First-principles data

We ran LDA on InAlO<sub>3</sub> (R32) and found that its relative permittivity ε<sub>r</sub> (electronic contribution, averaged over directions) is 4.039 and its static refractive index n(0) averaged over directions is 2.010.
We ran PBEsol on MgCdZnO<sub>3</sub> (Cm) (remark: doubtful) and found that its relative permittivity ε<sub>r</sub> (electronic contribution, averaged over directions) is 5.029 and its static refractive index n(0) averaged over directions is 2.243.
We ran LDA on Li<sub>3</sub>PSe<sub>4</sub> (I-42m) and found that its relative permittivity ε<sub>r</sub> (electronic contribution, averaged over directions) is 5.582 and its static refractive index n(0) averaged over directions is 2.363.
We ran PBEsol on Sr<sub>2</sub>ZnN<sub>2</sub> (I4/mmm) (remark: doubtful) and found that its relative permittivity ε<sub>r</sub> (electronic contribution, averaged over directions) is 6.459 and its static refractive index n(0) averaged over directions is 2.542.
We ran PBEsol on InGaO<sub>3</sub> (R3c) and found that its relative permittivity ε<sub>r</sub> (electronic contribution, averaged over directions) is 4.783 and its static refractive index n(0) averaged over directions is 2.187.
We ran PBEsol on alpha-CsHF<sub>2</sub> and found that its relative permittivity ε<sub>r</sub> (electronic contribution, averaged over directions) is 2.161, its static refractive index n(0) averaged over directions is 1.470 and its birefringence Δn (n<sub>e</sub> − n<sub>o</sub>) is 0.001.
When Na<sub>6</sub>CdBr<sub>8</sub> (Fm-3m) is calculated with PBEsol, the relative permittivity ε<sub>r</sub> (electronic contribution, averaged over directions) is 3.059.
We ran r²SCAN on ordered Cs<sub>1.5</sub>K<sub>0.5</sub>PtC<sub>2</sub> (P3m1) and found that its relative permittivity ε<sub>r</sub> (electronic contribution, averaged over directions) is 6.161.
When SnPbZrTiO<sub>6</sub> (Pmm2) is calculated with PBE, the relative permittivity ε<sub>r</sub> (electronic contribution, averaged over directions) is 6.141 and the static refractive index n(0) averaged over directions is 2.478.
In the lab, RbO3Cl (R3m) shows a refractive index of 1.484 (at 589 nm, along c). We ran PBE on RbO<sub>3</sub>Cl (R3m) and found that its relative permittivity ε<sub>r</sub> (electronic contribution, averaged over directions) is 2.297, its static refractive index n(0) averaged over directions is 1.516 and its birefringence Δn (n<sub>e</sub> − n<sub>o</sub>) is -0.119.
We ran PBEsol on ordered Na<sub>0.5</sub>Li<sub>0.5</sub>Ta<sub>0.5</sub>Nb<sub>0.5</sub>O<sub>3</sub> (R3) and found that its relative permittivity ε<sub>r</sub> (electronic contribution, averaged over directions) is 5.294, its static refractive index n(0) averaged over directions is 2.301 and its birefringence Δn (n<sub>e</sub> − n<sub>o</sub>) is -0.019.
When Na<sub>3</sub>S<sub>2</sub>O (P3) is calculated with PBEsol, the relative permittivity ε<sub>r</sub> (electronic contribution, averaged over directions) is 3.719 and the static refractive index n(0) averaged over directions is 1.928.
When GaLuO3 (R3c) is calculated with PBEsol, the relative permittivity ε<sub>r</sub> (electronic contribution, averaged over directions) is 4.331, the static refractive index n(0) averaged over directions is 2.081 and the birefringence Δn (n<sub>e</sub> − n<sub>o</sub>) is -0.041.
Experimentally, Zr0.5Ti0.5O2 (Pbcn) has a refractive index of 2.2 (film, at 500 nm). When ordered Zr<sub>0.5</sub>Ti<sub>0.5</sub>O<sub>2</sub> (I-4m2) is calculated with PBE, the relative permittivity ε<sub>r</sub> (electronic contribution, averaged over directions) is 5.591, the static refractive index n(0) averaged over directions is 2.365 and the birefringence Δn (n<sub>e</sub> − n<sub>o</sub>) is -0.156.
We ran PBEsol on cubic antiperovskite Na<sub>3</sub>OCl and found that its relative permittivity ε<sub>r</sub> (electronic contribution, averaged over directions) is 2.933, its static refractive index n(0) averaged over directions is 1.712 and its birefringence Δn (n<sub>e</sub> − n<sub>o</sub>) is 0.000.
We ran PBE on InGaAlP<sub>3</sub> (P3m1) (remark: doubtful) and found that its relative permittivity ε<sub>r</sub> (electronic contribution, averaged over directions) is 10.02 and its static refractive index n(0) averaged over directions is 3.166.
When ordered ZnS<sub>0.4</sub>Se<sub>0.4</sub>Te<sub>0.2</sub> (Imm2) is calculated with PBEsol (remark: doubtful), the relative permittivity ε<sub>r</sub> (electronic contribution, averaged over directions) is 7.331 and the static refractive index n(0) averaged over directions is 2.708.
When zircon-type CaCrO<sub>4</sub> is calculated with PBE, the relative permittivity ε<sub>r</sub> (electronic contribution, averaged over directions) is 3.553.
We ran PBEsol on ordered Zn<sub>2</sub>Sn<sub>0.5</sub>Si<sub>0.5</sub>O<sub>4</sub> (F-43m) and found that its relative permittivity ε<sub>r</sub> (electronic contribution, averaged over directions) is 4.628, its static refractive index n(0) averaged over directions is 2.151 and its birefringence Δn (n<sub>e</sub> − n<sub>o</sub>) is 0.000.
When Pb2HfTiO6 (I4/m) is calculated with PBE, the relative permittivity ε<sub>r</sub> (electronic contribution, averaged over directions) is 7.302.
When ordered AlAs<sub>0.25</sub>P<sub>0.75</sub> (P-43m) is calculated with LDA (remark: doubtful), the relative permittivity ε<sub>r</sub> (electronic contribution, averaged over directions) is 8.643 and the static refractive index n(0) averaged over directions is 2.940.
When In2S3 (β, I41/amd) is measured, the electronic permittivity is 6.5 (300 K, n-type). When In2S3 (γ, P-3m1) is measured, the refractive index is 2.84 (300 K, Sb-doped). We ran PBEsol on In2S3 (Cm) (remark: doubtful) and found that its relative permittivity ε<sub>r</sub> (electronic contribution, averaged over directions) is 6.474 and its static refractive index n(0) averaged over directions is 2.544.
When Cs2AgInCl6 double perovskite (Fm-3m) is calculated with PBE (remark: doubtful), the relative permittivity ε<sub>r</sub> (electronic contribution, averaged over directions) is 3.916 and the static refractive index n(0) averaged over directions is 1.979.
We ran PBEsol on Cu<sub>3</sub>TaSe<sub>2</sub>S<sub>2</sub> (Cmm2) and found that its relative permittivity ε<sub>r</sub> (electronic contribution, averaged over directions) is 7.024 and its static refractive index n(0) averaged over directions is 2.650.
When ordered Cd<sub>0.5</sub>Mg<sub>0.25</sub>Zn<sub>0.25</sub>S<sub>0.5</sub>Se<sub>0.5</sub> (Fmm2) is calculated with PBE (remark: doubtful), the relative permittivity ε<sub>r</sub> (electronic contribution, averaged over directions) is 6.037 and the static refractive index n(0) averaged over directions is 2.457.
We ran r²SCAN on ordered Sc<sub>0.25</sub>Al<sub>0.5</sub>In<sub>0.25</sub>N (Pmmm) and found that its relative permittivity ε<sub>r</sub> (electronic contribution, averaged over directions) is 6.603 and its static refractive index n(0) averaged over directions is 2.570.
When K2NaLiAu4S4 (Imm2) is calculated with PBE, the relative permittivity ε<sub>r</sub> (electronic contribution, averaged over directions) is 4.664 and the static refractive index n(0) averaged over directions is 2.160.
In experiments on AlP (F-43m), the electronic permittivity is 7.5 (zinc-blende) and the refractive index is 3 (zincblende, 298 K). When zinc-blende AlP (F-43m) is calculated with PBEsol, the relative permittivity ε<sub>r</sub> (electronic contribution, averaged over directions) is 8.334, the static refractive index n(0) averaged over directions is 2.887 and the birefringence Δn (n<sub>e</sub> − n<sub>o</sub>) is 0.000.
We ran PBEsol on TiSi3O8 (P-4) and found that its relative permittivity ε<sub>r</sub> (electronic contribution, averaged over directions) is 2.434, its static refractive index n(0) averaged over directions is 1.560 and its birefringence Δn (n<sub>e</sub> − n<sub>o</sub>) is 0.013.
When CsPbBrCl<sub>2</sub> perovskite (P4/mmm) is calculated with PBEsol (remark: doubtful), the relative permittivity ε<sub>r</sub> (electronic contribution, averaged over directions) is 3.920 and the static refractive index n(0) averaged over directions is 1.980.
When Hf<sub>4</sub>TiSnSi<sub>2</sub>O<sub>16</sub> (P-4m2) is calculated with LDA, the relative permittivity ε<sub>r</sub> (electronic contribution, averaged over directions) is 4.409, the static refractive index n(0) averaged over directions is 2.100 and the birefringence Δn (n<sub>e</sub> − n<sub>o</sub>) is 0.134.
We ran PBEsol on ordered ZnSn<sub>0.5</sub>Si<sub>0.5</sub>O<sub>3</sub> (R3) and found that its relative permittivity ε<sub>r</sub> (electronic contribution, averaged over directions) is 4.458, its static refractive index n(0) averaged over directions is 2.111 and its birefringence Δn (n<sub>e</sub> − n<sub>o</sub>) is -0.029.